Simulation summary

[PET-OMat-S (machine-learned potential)] inverse perovskite Ti3InC (remark: without LO-TO splitting): highest optical phonon frequency at Γ = 643 cm-1
[GFN1-xTB (tight binding)] fluorite-type cobalt disilicide, uniaxial [001] strain of +1.5% (remark: without LO-TO splitting): highest optical phonon frequency at Γ = 338 cm-1
[PET-OMAD-S (machine-learned potential)] GaAlSb2 (R-3m) (remark: without LO-TO splitting): highest optical phonon frequency at Γ = 208 cm-1
[DFT (PBEsol)] rock-salt scandium bismuthide (Fm-3m) (remark: without LO-TO splitting): highest optical phonon frequency at Γ = 196 cm-1
[PET-OMat-S (machine-learned potential)] LiBPbO4 (I-4), same cell size and shape as LiBGeO4 (remark: without LO-TO splitting): highest optical phonon frequency at Γ = 980 cm-1
[DFT-LDA] ZrS (zirconium monosulfide) (P-6m2), same cell size and shape as TiS (remark: without LO-TO splitting): highest optical phonon frequency at Γ = 470 cm-1
[SevenNet-0 (machine-learned potential)] In2GaPAs2 (I-4m2) (remark: without LO-TO splitting): highest optical phonon frequency at Γ = 299 cm-1
[PET-OMAD-S (machine-learned potential)] antifluorite potassium selenide (Fm-3m) (remark: without LO-TO splitting): highest optical phonon frequency at Γ = 119 cm-1
[DFT (PBEsol)] HfSnTe4 (I-4) (remark: without LO-TO splitting): highest optical phonon frequency at Γ = 191 cm-1
[PET-OMAD-S (machine-learned potential)] NiCuAl (Imm2) (remark: without LO-TO splitting): highest optical phonon frequency at Γ = 306 cm-1
[DFT (PBEsol)] TiWMoNi (F-43m) (remark: without LO-TO splitting): highest optical phonon frequency at Γ = 255 cm-1
[r2SCAN meta-GGA] B2 RhAl (Pm-3m), at 3 GPa (remark: without LO-TO splitting): highest optical phonon frequency at Γ = 302 cm-1